Computed values

We ran r²SCAN+rVV10 on TiCl₄ on InP(100)-(2×2) whose top layer is P dimers, each capped by one H (adsorbed as the whole molecule, 0.72 per square nanometre) and found that its shortest Ti-P bond length between adsorbate and surface is 2.52 Å and its largest Ti-Cl bond length change, adsorbed minus free molecule is 0.186 Å.